First-principles data

crystal & case & method & remark & κ_l,avg (600 K, BTE, r2SCAN+U, mass of one element modified) [W/m·K] & lattice thermal conductivity along the most conductive direction at 600 K from the Boltzmann transport equation (r2SCAN+U, atomic mass of one element changed) [W/m·K] & κ_lat along the lowest-conductivity axis (T = 600 K, BTE, r²SCAN+U, mass of one atomic species changed) [W/m·K] & ratio of κ_ph in the most conductive direction to that in the least conductive at 600 K with one element assigned a different mass (BTE, r2SCAN with Hubbard U) & average κ_L without isotope scattering at 600 K (r2SCAN+U BTE, one element's mass changed) [W/m·K] & a-axis lattice thermal conductivity at 600 K (BTE, r2SCAN+U, atomic mass of one element modified) [W/m·K] \\
\hline
huntite-type LaFe3(BO3)4 & temperature: 600, mass of: La, mass: 45.0 & Boltzmann equation in r2SCAN+U, with La's mass set to 45 & without scattering by spins & 2.65 & 2.70 & 2.54 & 1.06 & 2.67 & 2.70 \\